Calculated properties

crystal; functional; result
a Σ9(221) grain boundary in Cu with C in hole 1 and C in hole 3 and C for its roomy atom and C for its tight atom; PET-MAD (a learned potential); "segregation energy per defect -0.532 eV; grain boundary energy -0.903 J m-2; excess volume 1.55 angstrom"
C for Si in the film (site 1, with 6 Ti and 2 Si as neighbours) at a contact of amorphous Ti0.50Si0.50 on Si, sample 11; r2SCAN; "dopant-induced volume change ΔV -6.83 Å3; remaining energy difference once the dopant is removed 0.00028 eV; magnitude of the residual volume change after removing the dopant 0.22 Å3"
As migration along the Si⁰-Sn-O path with Sn replacing Si²⁺ at the Si(001)/SiO₂ interface (model A, entry 32, Si-Si bond length 2.36 Å, Si-O-Si bond angle 142°); PET-MAD (a learned potential); "E_f (relative to the atom in c-Si) 0.887 eV; net energy change on hopping 1.67 eV"
silicon contacted by amorphous Ti₀.₅₀Si₀.₅₀ (sample 14) with As in place of Si at site 4 of plane 4 (4 neighboring Si atoms); PET-MAD (a learned potential, unrelaxed); energy of segregation from the bulk 0.0203 eV